According to GGA-PBE, stishovite (SiO2) (P42/mnm) has an energy relative to the P6422 phase of 183.5 meV per atom.
According to PET-OMat-S (machine-learned potential), cubic WSi2 (Fm-3m) has an energy relative to the P6422 phase of 787.9 meV per atom.
According to r²SCAN, trigonal TiO2 (P3_221) (remark: doubtful: it includes the strain energy of another functional's geometry) has an energy relative to the P6422 phase of -0.01 meV per atom.
According to optB86b-vdW, tetragonal VSi2 (I4/mmm) (remark: doubtful: it includes the strain energy of another functional's geometry) has an energy relative to the P6422 phase of 69.75 meV per atom.
At the r2SCAN+rVV10 level, hexagonal NbSi2 (P6/mmm) (remark: doubtful: it includes the strain energy of another functional's geometry) shows an energy relative to the P6422 phase of 514.9 meV per atom.
At the SevenNet-l3i5 (machine-learned potential) level, hexagonal CO2 (P6_222) shows an energy relative to the P6422 phase of -2.29 meV per atom.